Simulation summary

compound; space group; functional; hole effective density of states (Nv) at room temperature [cm^-3]; VB1–VB2 splitting in the spin channel of the VBM [eV]; energy offset to the valence-band maximum of the other spin channel [eV]
Li₂MnCl₆; P2₁/c, monoclinic; r2SCAN+U; 1e+21; 0.00; 0.01